Simulation summary

1. cubic perovskite strontium ferrate(IV) [Pm-3m]: SCAN density of states within about 0.4 eV of the Fermi level 0.176 states/eV per atom, spin polarisation near the Fermi level 3.73 %, largest spin moment on one atom 3.313 μB; vs measured: ordered moment 2.7 μB (cubic perovskite, for Fe, 77 K, stoichiometric, helical order)
2. CoIn₆Ni [Pmn2₁]: DFT (r2SCAN) calculated band gap 0.00 eV
3. AsSc₂Se, thin (11-20)-oriented layer, roughly 10 Å in thickness, corresponding to a {110} face of the cubic parent: DFT (PBEsol) calculated band gap 0.00 eV
4. Sc2SbAsS6 [Pm]: DFT-LDA bulk modulus 43 GPa
5. Sb₂TeZn [R3m], neutral hydrogen in an interstitial position, calculated in a cell of 28 atoms: HSE06+D3(BJ) calculated gap between filled and empty levels 0.000 eV
6. SSe₆TeZr₄ [Pm]: r²SCAN+D3(BJ) volume 26.4 Å³ per atom
7. Nb4TeSe3S4 [Pm]: HSE06+D3(BJ) (remark: doubtful: it includes the strain energy of another functional's geometry) energy of mixing from NbSeS and NbTeS in the R3m structure -5.124 meV/atom
8. CaRuSn [P4/nmm], (100) face, 9.0 Å thick layer: DFT (r2SCAN) density of states within about 0.2 eV of the Fermi level 0.533 states/eV per atom